Relaxed structures from a DFT study of interstitial H near the interface of Si3N4 on Si(111)

They can include metastable forms and reference structures, such as a clean host or a free molecule. Learned potentials proposed many of the starting structures, and made any amorphous part.

A periodic cell (H26N83Si172, charge +1), relaxed in HSE06:
281
Lattice="11.5491 0 0 0 13.3358 0 -0.9832 0.6514 26.3475" pbc="T T T"
Si 7.44 6.503 0.44
Si 11.147 6.687 0.444
Si 1.615 3.39 0.484
Si 3.615 6.923 0.553
Si 1.784 10.181 0.643
Si 11.228 0.313 0.719
Si 5.286 3.598 0.69
Si 5.69 10.203 0.703
Si 3.491 0.185 0.764
Si 9.321 10.235 0.917
Si 9.353 3.386 0.986
Si 7.494 0.18 1.137
Si 1.642 5.691 1.163
Si 11.316 8.999 1.239
Si 7.478 8.849 1.378
Si 3.684 9.099 1.441
Si 5.447 5.763 1.505
Si 1.573 12.394 1.482
Si 5.468 12.401 1.531
Si 3.489 2.384 1.555
Si 7.266 2.475 1.585
Si 9.337 5.668 1.572
Si 11.331 2.411 1.706
Si 9.438 12.42 1.79
Si 1.657 5.703 3.637
Si 11.326 9.018 3.702
Si 7.452 8.984 3.78
Si 3.634 9.054 3.8
Si 3.552 2.39 3.897
Si 7.396 2.417 3.921
Si 9.373 5.729 3.9
Si 5.514 5.76 3.864
Si 1.63 12.395 3.851
Si 5.485 12.395 3.866
Si 11.307 2.383 4.014
Si 9.43 12.389 4.07
Si 1.691 7.908 4.527
Si 3.555 4.632 4.58
Si 7.435 4.637 4.646
Si 11.319 4.629 4.642
Si 9.401 7.957 4.613
Si 7.425 11.249 4.592
Si 3.568 11.271 4.601
Si 1.669 1.256 4.732
Si 5.486 1.279 4.663
Si 9.334 1.303 4.735
Si 5.524 7.961 4.663
Si 11.334 11.208 4.678
Si 1.688 7.909 6.924
Si 3.587 11.266 6.944
Si 5.51 1.213 7.012
Si 3.516 4.641 6.961
Si 7.496 4.649 6.98
Si 11.284 4.613 7.01
Si 9.378 7.941 6.979
Si 5.513 7.963 7.015
Si -0.234 11.265 7.016
Si 7.412 11.273 6.968
Si 1.669 1.267 7.075
Si 9.342 1.278 7.082
Si 5.515 3.507 7.473
Si 1.687 10.14 7.718
Si 9.351 10.174 7.711
Si 1.635 3.5 7.845
Si -0.238 6.827 7.76
Si 3.607 6.824 7.805
Si 7.426 6.848 7.79
Si 5.495 10.188 7.799
Si -0.265 13.505 7.84
Si 3.589 13.459 7.795
Si 9.356 3.486 7.863
Si 7.421 13.483 7.871
H 5.812 3.661 9.054
Si 1.689 10.174 10.04
Si 9.351 10.175 10.032
Si -0.233 6.819 10.107
Si 7.426 6.82 10.143
Si 3.638 13.438 10.127
Si 1.63 3.532 10.223
Si 9.348 3.483 10.246
Si 3.616 6.782 10.178
Si 5.495 10.179 10.162
Si -0.255 13.547 10.209
Si 7.396 13.47 10.268
Si 5.557 3.5 10.639
Si -0.254 9.077 10.719
Si 3.558 2.324 10.846
Si 3.557 9.023 10.846
Si 7.446 9.061 10.838
Si 9.361 5.738 10.885
Si 1.69 12.388 10.88
Si 9.376 12.361 10.888
Si 1.675 5.758 11.026
Si -0.281 2.433 11.128
Si 5.474 12.348 11.126
Si 7.51 2.304 11.246
Si 5.548 5.794 11.187
Si -0.277 9.083 13.007
Si 3.611 2.356 13.151
Si 9.355 5.806 13.203
Si 3.474 9.043 13.16
Si 7.403 9.083 13.156
Si 9.384 12.349 13.211
Si 1.672 12.452 13.216
Si 1.771 5.809 13.413
Si -0.293 2.577 13.569
Si 5.599 5.757 13.619
Si 5.398 12.315 13.56
Si 7.496 2.292 13.694
Si 9.368 8.049 13.882
Si -0.199 11.255 13.896
Si 1.668 1.363 14.043
Si 5.439 8.114 14.023
Si 7.452 11.25 14.016
Si 3.641 4.489 14.103
Si 1.524 8.066 14.085
Si -0.257 5.038 14.22
Si 3.384 11.12 14.18
Si 9.55 1.059 14.319
Si 5.326 1.208 14.354
Si 7.645 4.654 14.36
H 7.637 11.05 15.484
N 9.678 8.222 15.595
N 5.406 8.748 15.627
N 0.15 11.224 15.629
N 1.968 1.439 15.743
N 3.533 3.872 15.695
H 7.092 2.134 15.811
N -0.548 5.872 15.825
N 1.032 8.433 15.797
N 2.999 10.456 15.815
N 9.85 13.574 15.865
N 8.102 4.798 16.045
H 9.363 9.109 15.973
N 4.791 1.234 16.075
H 6.179 8.439 16.21
Si 3.351 2.237 16.318
Si -0.427 7.618 16.32
Si 1.328 10.108 16.326
H 1.541 0.773 16.391
Si 4.304 9.587 16.639
H -0.282 3.192 16.699
Si 9.723 5.006 16.657
Si -0.581 12.391 16.673
N 7.168 2.238 16.82
N 10.288 3.388 16.861
Si 8.766 13.358 17.207
Si 7.113 3.932 17.27
Si 4.034 4.389 17.286
N 7.045 13.009 17.276
Si 5.951 1.148 17.391
N 5.64 4.607 17.496
H 3.239 7.63 17.511
H 8.193 7.883 17.538
H 3.522 12.424 17.585
H 2.006 5.43 17.674
N 5.22 10.578 17.692
N 9.67 11.905 17.671
N 0.653 13.055 17.734
N 3.668 8.507 17.79
N 3.268 2.872 17.894
N 2.946 5.528 18.038
N 10.844 8.16 18.044
N 0.993 10.404 18.022
Si 6.616 11.506 18.052
H 0.304 0.546 18.212
N 9.581 5.815 18.168
Si 9.65 2.71 18.292
N 9.39 1.037 18.438
Si 9.28 7.441 18.404
N 7.853 10.36 18.533
N 3.222 12.156 18.516
N 8.181 3.612 18.644
Si 1.558 11.935 18.715
N 5.136 1.431 19.02
H 10.038 5.367 18.953
Si 0.09 9.341 19.041
Si 9.244 11.212 19.144
H 0.148 3.518 19.166
Si 4.455 11.159 19.191
Si 4.443 8.383 19.301
N -0.593 2.887 19.436
N 6.133 8.113 19.373
H 7.334 1.08 19.544
Si 3.769 2.556 19.458
N 5.892 12.065 19.495
Si 3.086 5.577 19.748
Si 7.349 9.252 19.68
Si 8.692 0.665 19.947
H 1.645 1.74 19.924
N 8.479 7.78 19.996
N 10.347 10.154 20.006
N 3.712 7.127 20.147
Si 7.797 4.173 20.178
Si 5.585 13.582 20.176
N 4.072 4.16 20.27
N 6.615 5.412 20.291
N 4.127 9.812 20.268
N 8.595 12.326 20.316
N 1.187 8.999 20.351
N 1.51 11.963 20.447
N 2.449 1.981 20.497
N 1.535 6.105 20.535
Si 6.834 7.013 20.471
Si 2.207 7.688 20.828
H 9.081 7.886 20.818
N 9.291 4.519 20.932
Si 10.378 3.152 21.008
N 9.174 1.814 21.157
N 6.777 3.235 21.229
Si 5.514 4.412 21.221
N 7.207 9.932 21.216
N 4.374 12.956 21.268
Si 1.364 10.482 21.371
N 6.575 0.653 21.57
Si 2.77 12.509 21.62
Si 7.742 11.544 21.712
N 0.337 3.913 21.784
Si 10.214 10.101 21.782
Si 0.667 5.572 21.899
Si 7.615 1.961 21.971
Si 3.768 9.646 22.033
N 6.535 7.352 22.143
Si 2.083 1.96 22.208
N 2.742 10.933 22.337
N 2.723 8.261 22.375
Si 9.438 5.037 22.519
N -0.836 6.208 22.516
Si 6.605 8.973 22.543
N 0.149 10.435 22.516
N 9.123 11.166 22.6
Si 5.493 13.137 22.572
N 9.612 8.698 22.752
N 2.432 13.678 22.769
N 5.199 4.981 22.869
N 6.534 11.888 23.002
H 2.6 5.481 23.114
N 5.081 9.547 23.062
N 0.61 1.925 23.188
N 3.341 2.693 23.251
N 8.065 5.507 23.315
N 1.681 5.884 23.284
N 9.957 3.612 23.398
Si 6.467 6.108 23.382
Si 0.106 3.528 23.485
Si 10.484 7.477 23.642
N 7.816 1.908 23.668
Si 1.968 7.543 23.769
Si 8.905 9.92 23.785
Si 3.305 1.079 24.026
Si 4.404 3.85 23.999
N 4.969 13.907 24.014
N 0.422 8.208 24.134
N 7.288 9.532 24.077
Si 5.947 10.652 24.063
Si 0.186 9.943 24.172
Si 6.363 1.527 24.558
Si 9.131 2.671 24.58
Si 0.596 1.715 24.894
N 5.608 2.984 24.883
N 10.168 10.164 24.909
Si 8.363 5.701 24.993
H 3.893 7.994 24.953
H 2.015 11.202 24.951
N 6.743 6.449 25.147
N 9.686 6.874 25.12
N 0.637 3.491 25.159
H 6.296 3.659 25.21
N 2.962 7.65 25.163
H 4.949 12.25 25.209
N 10.36 1.474 25.347
H 3.386 5.574 25.311
N 1.128 10.829 25.261
H 10.131 11.1 25.294
N 2.166 0.995 25.38
N 3.884 4.695 25.385
N 5.065 11.249 25.373
N 8.55 4.038 25.59
H 7.664 13.313 25.595
H 8.141 11.276 25.83
N 7.077 0.758 25.857

A periodic cell (H26N83Si172, net moment 1 μB), relaxed in HSE06:
281
Lattice="11.5491 0 0 0 13.3358 0 -0.9832 0.6514 26.3475" pbc="T T T"
Si 7.435 6.504 0.441
Si 11.142 6.692 0.438
Si 1.611 3.392 0.484
Si 3.61 6.923 0.553
Si 1.777 10.182 0.649
Si 11.224 0.315 0.723
Si 5.281 3.6 0.695
Si 5.684 10.201 0.699
Si 3.488 0.187 0.765
Si 9.316 10.237 0.921
Si 9.35 3.389 0.984
Si 7.488 0.182 1.139
Si 1.63 5.696 1.152
Si 11.31 9 1.254
Si 7.472 8.851 1.383
Si 3.679 9.098 1.444
Si 5.442 5.766 1.511
Si 1.57 12.396 1.486
Si 5.463 12.394 1.521
Si 3.483 2.385 1.559
Si 7.264 2.477 1.591
Si 9.336 5.672 1.565
Si 11.326 2.414 1.709
Si 9.432 12.423 1.795
Si 1.643 5.704 3.615
Si 11.319 9.022 3.711
Si 7.445 8.985 3.786
Si 3.628 9.052 3.805
Si 3.551 2.395 3.901
Si 7.386 2.422 3.928
Si 9.366 5.73 3.892
Si 5.508 5.756 3.87
Si 1.626 12.401 3.856
Si 5.477 12.389 3.85
Si 11.3 2.386 4.018
Si 9.423 12.393 4.076
Si 1.683 7.903 4.524
Si 3.532 4.644 4.566
Si 11.312 4.634 4.639
Si 9.395 7.955 4.614
Si 3.564 11.269 4.601
Si 7.417 11.251 4.593
Si 1.667 1.262 4.733
Si 5.481 1.264 4.655
Si 9.325 1.308 4.739
Si 7.435 4.642 4.656
Si 5.519 7.959 4.666
Si 11.33 11.214 4.682
Si 3.51 4.643 6.924
Si 1.687 7.907 6.924
Si 3.584 11.273 6.947
Si 5.503 1.232 6.984
Si 7.471 4.641 6.98
Si 11.275 4.61 7.011
Si 9.37 7.94 6.983
Si 5.509 7.959 7.021
Si -0.237 11.271 7.021
Si 7.406 11.285 6.973
Si 1.671 1.275 7.078
Si 9.333 1.284 7.088
Si 5.483 3.516 7.382
Si 1.685 10.14 7.714
Si 9.346 10.177 7.708
Si 1.64 3.513 7.84
Si -0.242 6.826 7.757
Si 3.603 6.812 7.802
Si 7.422 6.839 7.794
Si 5.493 10.189 7.797
Si -0.267 13.514 7.838
Si 3.598 13.469 7.793
Si 9.34 3.494 7.867
Si 7.403 13.499 7.871
H 5.748 3.585 9.063
Si 1.697 10.175 10.039
Si 9.355 10.179 10.031
Si -0.227 6.816 10.107
Si 7.422 6.819 10.149
Si 3.646 13.46 10.128
Si 1.661 3.528 10.221
Si 3.635 6.77 10.179
Si 5.499 10.183 10.162
Si -0.247 13.552 10.209
Si 9.355 3.476 10.254
Si 7.402 13.484 10.273
Si 5.609 3.502 10.656
Si -0.248 9.077 10.714
Si 3.564 9.015 10.84
Si 7.452 9.061 10.835
Si 3.599 2.343 10.865
Si 9.364 5.735 10.881
Si 1.702 12.394 10.876
Si 9.381 12.366 10.884
Si 1.686 5.756 11.02
Si -0.259 2.44 11.123
Si 5.478 12.355 11.12
Si 5.56 5.778 11.207
Si 7.523 2.307 11.277
Si -0.274 9.083 13.003
Si 3.605 2.35 13.159
Si 9.358 5.803 13.201
Si 3.481 9.04 13.156
Si 7.405 9.082 13.153
Si 9.387 12.352 13.208
Si 1.675 12.453 13.215
Si 1.776 5.805 13.41
Si -0.288 2.571 13.565
Si 5.601 5.762 13.626
Si 5.401 12.318 13.556
Si 7.509 2.285 13.701
Si 9.37 8.046 13.877
Si -0.197 11.255 13.892
Si 5.444 8.111 14.028
Si 7.455 11.25 14.012
Si 1.671 1.36 14.056
Si 3.646 4.485 14.105
Si 1.528 8.064 14.079
Si -0.253 5.033 14.215
Si 3.388 11.119 14.174
Si 9.551 1.061 14.323
Si 5.328 1.212 14.355
Si 7.646 4.651 14.36
H 7.64 11.053 15.482
N 9.681 8.221 15.594
N 5.415 8.767 15.627
N 0.151 11.222 15.629
N 3.534 3.872 15.702
N 1.963 1.438 15.76
H 7.111 2.124 15.816
N -0.544 5.87 15.827
N 1.036 8.432 15.796
N 3.001 10.458 15.815
N 9.858 13.573 15.871
N 8.105 4.797 16.049
H 9.376 9.114 15.965
N 4.791 1.232 16.081
H 6.197 8.474 16.206
Si 3.35 2.236 16.321
Si -0.423 7.615 16.314
Si 1.331 10.107 16.322
H 1.533 0.779 16.412
Si 4.306 9.592 16.636
H -0.282 3.183 16.689
Si 9.727 5.005 16.656
Si -0.579 12.388 16.671
N 7.172 2.235 16.825
N 10.293 3.388 16.868
Si 8.77 13.358 17.208
Si 7.118 3.93 17.27
Si 4.037 4.385 17.288
N 7.048 13.009 17.281
Si 5.952 1.149 17.39
N 5.643 4.6 17.506
H 3.241 7.632 17.505
H 8.194 7.882 17.536
H 3.522 12.426 17.588
H 2.012 5.429 17.672
N 5.22 10.579 17.695
N 9.672 11.902 17.672
N 0.65 13.05 17.741
N 3.671 8.508 17.787
N 3.268 2.871 17.899
N 2.95 5.526 18.04
N 10.846 8.16 18.043
N 0.998 10.4 18.022
Si 6.617 11.507 18.052
H 0.296 0.537 18.22
N 9.582 5.814 18.169
Si 9.654 2.709 18.296
N 9.394 1.035 18.442
Si 9.283 7.44 18.399
N 7.853 10.359 18.532
N 3.223 12.158 18.518
N 8.186 3.609 18.647
Si 1.559 11.933 18.715
N 5.138 1.431 19.024
H 10.046 5.37 18.952
Si 0.091 9.34 19.038
Si 9.245 11.212 19.142
H 0.15 3.514 19.173
Si 4.456 11.16 19.191
Si 4.443 8.383 19.298
N -0.59 2.882 19.444
N 6.134 8.111 19.372
H 7.334 1.08 19.546
Si 3.771 2.555 19.46
N 5.894 12.064 19.498
Si 3.087 5.576 19.748
Si 7.349 9.249 19.677
Si 8.692 0.664 19.948
H 1.646 1.746 19.924
N 8.48 7.779 19.993
N 10.349 10.155 20.005
N 3.712 7.127 20.145
Si 7.799 4.172 20.178
Si 5.586 13.582 20.177
N 4.073 4.16 20.273
N 6.617 5.411 20.291
N 4.127 9.811 20.267
N 8.594 12.325 20.315
N 1.186 8.998 20.352
N 1.511 11.96 20.447
N 2.45 1.98 20.499
N 1.536 6.104 20.535
Si 6.836 7.011 20.469
Si 2.207 7.687 20.827
H 9.082 7.887 20.816
N 9.292 4.518 20.933
Si 10.378 3.15 21.015
N 9.174 1.811 21.159
N 6.778 3.235 21.23
Si 5.515 4.411 21.222
N 7.207 9.93 21.212
N 4.374 12.954 21.268
Si 1.365 10.481 21.372
N 6.574 0.652 21.571
Si 2.77 12.508 21.62
Si 7.74 11.543 21.708
N 0.34 3.913 21.787
Si 10.214 10.103 21.78
Si 0.669 5.572 21.901
Si 7.614 1.959 21.972
Si 3.768 9.644 22.03
N 6.536 7.349 22.14
Si 2.082 1.959 22.209
N 2.744 10.932 22.337
N 2.723 8.261 22.373
Si 9.437 5.037 22.52
N -0.836 6.207 22.514
Si 6.606 8.971 22.539
N 0.148 10.438 22.515
N 9.121 11.166 22.596
Si 5.492 13.136 22.573
N 9.612 8.699 22.745
N 2.432 13.676 22.769
N 5.197 4.982 22.867
N 6.532 11.885 22.998
H 2.601 5.482 23.116
N 5.082 9.543 23.057
N 0.607 1.921 23.187
N 3.339 2.691 23.251
N 8.064 5.506 23.314
N 1.683 5.886 23.284
N 9.957 3.607 23.392
Si 6.466 6.107 23.383
Si 0.105 3.525 23.486
Si 10.483 7.478 23.638
N 7.816 1.906 23.668
Si 1.968 7.545 23.769
Si 8.905 9.919 23.781
Si 3.303 1.077 24.028
Si 4.402 3.851 24
N 4.968 13.906 24.013
N 0.422 8.21 24.126
N 7.288 9.53 24.071
Si 5.947 10.648 24.06
Si 0.184 9.944 24.172
Si 6.363 1.527 24.559
Si 9.131 2.67 24.581
Si 0.592 1.713 24.895
N 5.607 2.983 24.878
N 10.166 10.159 24.903
Si 8.361 5.704 24.995
H 3.893 7.996 24.954
H 2.013 11.199 24.959
N 6.739 6.451 25.143
N 9.681 6.881 25.11
N 0.634 3.49 25.156
H 6.29 3.658 25.216
N 2.961 7.654 25.162
H 4.951 12.244 25.208
N 10.357 1.473 25.346
H 3.388 5.575 25.311
N 1.123 10.83 25.264
H 10.125 11.084 25.309
N 2.163 0.994 25.379
N 3.884 4.695 25.385
N 5.06 11.242 25.365
N 8.551 4.039 25.585
H 7.67 13.32 25.6
H 8.141 11.275 25.831
N 7.077 0.761 25.859

A periodic cell (H26N83Si172, charge -1), relaxed in HSE06:
281
Lattice="11.5491 0 0 0 13.3358 0 -0.9832 0.6514 26.3475" pbc="T T T"
Si 1.614 3.389 0.498
Si 7.435 6.503 0.454
Si 11.145 6.684 0.466
Si 3.614 6.919 0.566
Si 11.228 0.314 0.729
Si 5.282 3.599 0.706
Si 1.781 10.181 0.656
Si 5.689 10.206 0.714
Si 3.494 0.19 0.774
Si 9.321 10.234 0.933
Si 9.35 3.385 0.995
Si 7.492 0.186 1.149
Si 1.642 5.687 1.19
Si 11.316 8.997 1.273
Si 7.475 8.85 1.395
Si 5.446 5.761 1.528
Si 3.684 9.097 1.452
Si 1.576 12.396 1.495
Si 3.488 2.386 1.578
Si 7.265 2.479 1.611
Si 9.328 5.665 1.592
Si 5.468 12.405 1.552
Si 11.329 2.411 1.722
Si 9.436 12.423 1.804
Si 1.667 5.692 3.67
Si 11.325 9.018 3.725
Si 7.448 8.985 3.799
Si 3.636 9.053 3.814
Si 3.557 2.396 3.925
Si 7.386 2.427 3.949
Si 5.515 5.75 3.891
Si 9.353 5.715 3.931
Si 1.633 12.402 3.868
Si 5.482 12.414 3.894
Si 11.307 2.386 4.031
Si 9.427 12.397 4.085
Si 1.692 7.905 4.541
Si 3.565 4.632 4.64
Si 9.398 7.952 4.626
Si 3.57 11.268 4.616
Si 7.42 11.253 4.606
Si 5.486 1.291 4.723
Si 7.42 4.632 4.725
Si 11.314 4.634 4.662
Si 5.523 7.956 4.682
Si 11.334 11.215 4.691
Si 1.669 1.261 4.76
Si 9.329 1.311 4.756
Si 1.689 7.909 6.937
Si -0.238 4.593 7.028
Si 3.586 4.605 7.026
Si 9.379 7.941 6.992
Si 5.518 7.958 7.036
Si -0.234 11.275 7.032
Si 3.587 11.281 6.959
Si 7.41 11.282 6.983
Si 1.685 1.274 7.107
Si 5.504 1.292 7.072
Si 9.335 1.29 7.106
Si 7.42 4.607 7.068
Si 1.688 10.141 7.719
Si 9.351 10.177 7.714
Si -0.238 6.816 7.759
Si 3.602 6.812 7.802
Si 7.438 6.835 7.791
Si 5.494 10.187 7.801
Si -0.263 13.519 7.843
Si 3.609 13.47 7.818
Si 1.678 3.503 7.884
Si 5.498 3.502 7.892
Si 9.356 3.509 7.863
Si 7.4 13.495 7.869
H 3.606 2.466 8.839
Si 1.681 10.169 10.043
Si 9.351 10.194 10.037
Si -0.242 6.82 10.108
Si 7.422 6.841 10.141
Si 3.629 13.419 10.149
Si 9.339 3.472 10.243
Si 3.625 6.777 10.176
Si 5.496 10.185 10.166
Si -0.251 13.561 10.217
Si 1.599 3.548 10.256
Si 5.616 3.539 10.276
Si 7.39 13.487 10.268
Si 3.613 2.378 10.549
Si -0.264 9.074 10.713
Si 3.556 9.018 10.834
Si 7.451 9.072 10.836
Si 9.35 5.733 10.87
Si 1.686 12.377 10.882
Si 9.373 12.381 10.881
Si 1.667 5.77 11.027
Si -0.295 2.456 11.134
Si 5.566 5.742 11.119
Si 5.472 12.346 11.129
Si 7.457 2.348 11.183
Si 3.633 2.34 13.001
Si -0.277 9.08 13.003
Si 3.473 9.044 13.149
Si 9.356 5.802 13.191
Si 7.397 9.082 13.155
Si 9.382 12.345 13.204
Si 1.669 12.458 13.216
Si 1.784 5.798 13.41
Si 7.474 2.297 13.645
Si -0.288 2.562 13.56
Si 5.591 5.734 13.557
Si 5.402 12.325 13.56
Si 9.363 8.043 13.874
Si -0.198 11.255 13.888
Si 1.71 1.387 13.998
Si 5.431 8.089 14.001
Si 7.449 11.249 14.018
Si 3.652 4.44 14.062
Si 1.527 8.055 14.075
Si -0.252 5.03 14.202
Si 3.386 11.122 14.169
Si 9.54 1.063 14.298
Si 5.296 1.233 14.319
Si 7.635 4.649 14.334
H 7.646 11.047 15.487
N 9.672 8.217 15.596
N 5.386 8.712 15.62
N 0.141 11.217 15.63
N 1.969 1.46 15.715
N 3.548 3.881 15.684
H 7.112 2.13 15.801
N -0.551 5.871 15.819
N 1.031 8.43 15.797
N 2.997 10.454 15.815
N 9.845 13.578 15.861
N 8.091 4.796 16.032
H 9.375 9.117 15.958
N 4.788 1.234 16.066
H 6.147 8.382 16.207
H 1.542 0.786 16.35
Si 3.355 2.245 16.291
Si -0.429 7.612 16.307
Si 1.325 10.105 16.317
Si 9.712 5.009 16.636
Si 4.301 9.577 16.624
H -0.3 3.181 16.661
Si -0.587 12.394 16.66
N 7.171 2.236 16.812
N 10.282 3.396 16.866
Si 8.764 13.364 17.2
Si 7.112 3.93 17.259
Si 4.037 4.389 17.271
N 7.044 13.01 17.277
Si 5.945 1.15 17.369
N 5.641 4.6 17.517
H 3.239 7.628 17.51
H 8.181 7.898 17.538
H 3.517 12.426 17.582
H 2.011 5.434 17.666
N 5.221 10.57 17.684
N 9.669 11.91 17.672
N 0.651 13.049 17.728
N 3.667 8.506 17.791
N 3.265 2.873 17.881
N 2.949 5.527 18.036
N 10.841 8.158 18.045
N 0.994 10.399 18.022
Si 6.614 11.505 18.042
H 0.319 0.552 18.195
N 9.561 5.819 18.153
Si 9.648 2.714 18.29
N 9.389 1.04 18.438
Si 9.274 7.446 18.39
N 7.851 10.363 18.534
N 3.22 12.153 18.512
N 8.179 3.611 18.643
Si 1.554 11.932 18.707
H 10.052 5.382 18.922
N 5.135 1.431 19.015
Si 0.087 9.339 19.036
Si 9.244 11.217 19.141
H 0.146 3.517 19.165
Si 4.453 11.154 19.178
Si 4.44 8.382 19.299
Si 3.77 2.558 19.442
N -0.596 2.889 19.44
N 6.131 8.114 19.377
H 7.331 1.083 19.543
N 5.887 12.062 19.488
Si 3.086 5.576 19.744
Si 7.348 9.253 19.678
Si 8.689 0.668 19.943
H 1.643 1.75 19.923
N 8.477 7.781 19.993
N 10.346 10.156 20.007
N 3.709 7.127 20.148
Si 7.795 4.175 20.175
Si 5.583 13.582 20.168
N 4.071 4.161 20.271
N 6.615 5.415 20.297
N 4.125 9.812 20.266
N 8.593 12.329 20.316
N 1.183 8.998 20.354
N 1.508 11.963 20.443
N 2.45 1.984 20.494
N 1.533 6.105 20.538
Si 6.836 7.015 20.474
Si 2.205 7.687 20.829
H 9.083 7.887 20.811
N 9.287 4.521 20.937
Si 10.374 3.155 21.01
N 9.172 1.814 21.157
N 6.776 3.237 21.231
Si 5.512 4.413 21.223
N 7.204 9.933 21.215
N 4.373 12.957 21.265
Si 1.361 10.484 21.369
N 6.572 0.653 21.565
Si 2.769 12.511 21.615
Si 7.74 11.546 21.709
N 0.334 3.914 21.789
Si 10.213 10.101 21.782
Si 0.667 5.574 21.904
Si 7.613 1.96 21.971
Si 3.767 9.648 22.03
N 6.536 7.354 22.147
Si 2.084 1.963 22.207
N 2.741 10.935 22.334
N 2.724 8.262 22.376
Si 9.436 5.036 22.526
N -0.836 6.207 22.525
Si 6.603 8.977 22.543
N 0.148 10.436 22.517
N 9.12 11.166 22.597
Si 5.491 13.14 22.568
N 9.611 8.698 22.754
N 2.432 13.679 22.766
N 5.198 4.984 22.871
N 6.532 11.89 23
H 2.602 5.483 23.115
N 5.079 9.552 23.06
N 0.612 1.926 23.192
N 3.341 2.695 23.251
N 8.066 5.511 23.323
N 1.684 5.886 23.285
N 9.955 3.609 23.4
Si 6.468 6.11 23.39
Si 0.104 3.526 23.491
N 7.816 1.903 23.669
Si 10.482 7.477 23.653
Si 1.97 7.544 23.774
Si 8.904 9.921 23.785
Si 3.303 1.08 24.028
Si 4.404 3.852 24.005
N 4.968 13.909 24.009
N 0.424 8.209 24.13
N 7.286 9.536 24.075
Si 5.945 10.656 24.066
Si 0.185 9.944 24.175
Si 6.362 1.525 24.561
Si 9.13 2.67 24.588
Si 0.596 1.718 24.901
N 5.607 2.982 24.878
N 10.166 10.158 24.904
Si 8.361 5.703 25.007
H 3.893 7.989 24.964
H 2.013 11.198 24.964
N 9.687 6.876 25.131
N 0.636 3.493 25.163
H 6.287 3.654 25.228
N 6.741 6.452 25.151
N 2.96 7.649 25.169
H 4.96 12.254 25.222
H 3.388 5.571 25.321
N 1.122 10.83 25.267
H 10.127 11.074 25.329
N 2.168 0.997 25.383
N 10.359 1.474 25.35
N 3.887 4.693 25.392
N 5.067 11.252 25.378
N 8.547 4.036 25.594
H 7.665 13.319 25.609
H 8.149 11.267 25.84
N 7.071 0.761 25.863
